crystal  space group  system  theory  remark  result
MgS  P63mc  -1.5% uniaxial strain along [1-100]  PBEsol+D3  -  E(ε) − E(0) 0.795 meV atom⁻¹; uniaxial stress σ (positive in tension) -0.704 GPa
KLaZrTiO₆  I-4, #82  +3% biaxial strain in the (001) plane  PET-MAD-S 1.6 (machine-learned potential)  -  E(ε) − E(0) 20.25 meV atom⁻¹; average in-plane stress (tensile positive) 8.098 GPa
WNb₃S₈  P-6m2, #187  +2% biaxial strain in the (0001) plane  PBE+D3(BJ)  -  E(ε) − E(0) 10.69 meV atom⁻¹; average in-plane stress (tensile positive) 4.763 GPa
ordered ZnS₀.₆Se₀.₂Te₀.₂  Imm2, #44  -1.5% biaxial strain in the (001) plane, other dimensions held  LAK  -  E(ε) − E(0) 5.397 meV atom⁻¹; average in-plane stress (tensile positive) -2.400 GPa
ordered Sc₀.₆Ga₀.₄N  C2/m, #12  -0.75% biaxial strain in the (100) plane  PET-OMAD-S+D3(BJ) (machine-learned potential)  -  E(ε) − E(0) 1.597 meV atom⁻¹; average in-plane stress (tensile positive) -3.353 GPa
Ni3AgAl4  Cmmm  -0.75% biaxial strain in the (001) plane  GGA-PBEsol  doubtful  E(ε) − E(0) 0.983 meV atom⁻¹
ordered Bi₂SbTe₂.₅Se₀.₅  P3m1, #156  +2% biaxial strain in the (0001) plane  PBE+D3(BJ)  -  E(ε) − E(0) 5.272 meV atom⁻¹; average in-plane stress (tensile positive) 1.299 GPa
FeCo₃PtNi₃  P4mm, #99  +2% uniaxial strain along [001]  EAM (force field)  -  E(ε) − E(0) 0.931 meV atom⁻¹; uniaxial stress σ (positive in tension) 1.405 GPa
InGaMgO₄  R3m, #160  +3% biaxial strain in the (0001) plane  PET-OMat-S (machine-learned potential)  -  E(ε) − E(0) 15.94 meV atom⁻¹; average in-plane stress (tensile positive) 6.709 GPa
NaBaZrBiO₆  F-43m, #216  +1% biaxial strain in the (001) plane, other dimensions held  PET-OMat-S (machine-learned potential)  -  E(ε) − E(0) 2.984 meV atom⁻¹; average in-plane stress (tensile positive) 3.106 GPa
calcite-type sodium nitrate  -  +2.25% shear strain between [0001] and [11-20]  GGA-PBEsol  -  E(ε) − E(0) 0.308 meV atom⁻¹; shear component of the stress tensor 0.321 GPa
monoclinic barium bismuthate  C2/m, #12  -1% uniaxial strain along [010]  r²SCAN  -  E(ε) − E(0) 0.773 meV atom⁻¹; uniaxial stress σ (positive in tension) -1.487 GPa
rhombohedral Sb  R-3m  -2% biaxial strain in the (0001) plane  SevenNet-0 (machine-learned potential)  -  E(ε) − E(0) 5.036 meV atom⁻¹; average in-plane stress (tensile positive) -1.285 GPa
ordered MoS₁.₅Se₀.₅  P3m1, #156  +1% uniaxial strain along [1-100]  PBE+D3(BJ)  -  E(ε) − E(0) 1.046 meV atom⁻¹; uniaxial stress σ (positive in tension) 2.015 GPa
Zr₃O  P6₃22, #182  +1.5% biaxial strain in the (10-10) plane, other dimensions held  GGA-PBEsol  -  E(ε) − E(0) 7.309 meV atom⁻¹; average in-plane stress (tensile positive) 4.556 GPa
α-tungsten monoboride  I4₁/amd, #141  -1% uniaxial strain along [110]  GGA-PBEsol  -  E(ε) − E(0) 2.004 meV atom⁻¹; uniaxial stress σ (positive in tension) -6.049 GPa
AgCuAl₂  P2/m, #10  +1.2% biaxial strain in the (001) plane  EAM (force field)  doubtful: it relaxed to a cell whose proportions differ from the given one's by over 8%  E(ε) − E(0) 2.753 meV atom⁻¹; average in-plane stress (tensile positive) 2.275 GPa
Ti₆CN₅  C2/m, #12  -1% biaxial strain in the (100) plane  MACE-MPA-0 (machine-learned potential)  -  E(ε) − E(0) 3.373 meV atom⁻¹; average in-plane stress (tensile positive) -5.706 GPa
Hg₂ZnTe₃  Imm2, #44  +2% uniaxial strain along [010]  CHGNet 0.3.0 (machine-learned potential)  doubtful: it relaxed to a cell whose proportions differ from the given one's by over 8%  E(ε) − E(0) 0.062 meV atom⁻¹; uniaxial stress σ (positive in tension) 0.029 GPa
rock-salt tantalum carbide  -  -2.4% biaxial strain in the (001) plane  GGA-PBE  doubtful  E(ε) − E(0) 33.84 meV atom⁻¹
Ga₂AlBAs₄  P3m1, #156  -3% uniaxial strain along [1-100]  PET-OMAD-S (machine-learned potential)  -  E(ε) − E(0) 6.176 meV atom⁻¹; uniaxial stress σ (positive in tension) -3.227 GPa
ordered Ge₀.₇₅Si₀.₂₅O₂  R-3, #148  -3% biaxial strain in the (10-10) plane  LDA  -  E(ε) − E(0) 31.60 meV atom⁻¹; average in-plane stress (tensile positive) -21.65 GPa
ordered InP₀.₅Sb₀.₅  P-4m2, #115  +2.4% shear strain between [100] and [001]  PET-OMat-S (machine-learned potential)  -  E(ε) − E(0) 1.801 meV atom⁻¹; shear component of the stress tensor 0.742 GPa
RbK₂Mn₂F₇  I4/mmm, #139  +1.5% biaxial strain in the (001) plane, other dimensions held  MACE-MPA-0 (machine-learned potential)  not the ground state  E(ε) − E(0) 2.384 meV atom⁻¹; average in-plane stress (tensile positive) 1.439 GPa
CdCl2  R-3m  +1% biaxial strain in the (0001) plane  revPBE+D3(BJ)  -  E(ε) − E(0) 0.965 meV atom⁻¹; average in-plane stress (tensile positive) 0.624 GPa
marcasite-type ruthenium diarsenide  -  +1.5% uniaxial strain along [010], other dimensions held  PBE+SOC  -  E(ε) − E(0) 4.221 meV atom⁻¹; uniaxial stress σ (positive in tension) 5.156 GPa
grattarolaite (Fe3PO7)  R3m  -2.25% biaxial strain in the (0001) plane  PET-OMat-S (machine-learned potential)  not the ground state  E(ε) − E(0) 6.366 meV atom⁻¹; average in-plane stress (tensile positive) -3.742 GPa
V₂B₃  Cmcm, #63  +4.5% shear strain between [001] and [010]  PET-OMat-S (machine-learned potential)  -  E(ε) − E(0) 12.62 meV atom⁻¹; shear component of the stress tensor 10.83 GPa
NbTi₃O₈  P2/m, #10  +2% biaxial strain in the (010) plane  GGA-PBE  -  E(ε) − E(0) 8.426 meV atom⁻¹; average in-plane stress (tensile positive) 6.391 GPa
Hf₂TiVN₄  P2/m, #10  -2.4% biaxial strain in the (001) plane, other dimensions held  MACE-MPA-0 (machine-learned potential)  -  E(ε) − E(0) 21.77 meV atom⁻¹; average in-plane stress (tensile positive) -14.77 GPa
ordered Si₀.₅Ge₀.₅  Pmma, #51  +5.4% shear strain between [010] and [100]  GGA-PBE  -  E(ε) − E(0) 8.329 meV atom⁻¹; shear component of the stress tensor 2.248 GPa
SrCuSb  P6₃/mmc, #194  +2% uniaxial strain along [0001], other dimensions held  r²SCAN  -  E(ε) − E(0) 2.194 meV atom⁻¹; uniaxial stress σ (positive in tension) 1.393 GPa